W in Im-3m, in uniaxial strain normal to (100), lateral lattice held by r²SCAN (remark: past the first instability in r2SCAN) -> interatomic distance for the most elongated W–W neighbor pair under 18% tensile strain 3.737 angstrom, interatomic distance for the most elongated W–W neighbor pair under 21% tensile strain 3.832 angstrom, interatomic distance for the most elongated W–W neighbor pair under 24% tensile strain 3.927 angstrom, interatomic distance for the most elongated W–W neighbor pair under 27% tensile strain 4.022 angstrom, interatomic distance for the most elongated W–W neighbor pair under 30% tensile strain 4.117 angstrom, interatomic distance for the most elongated W–W neighbor pair under 33% tensile strain 4.212 angstrom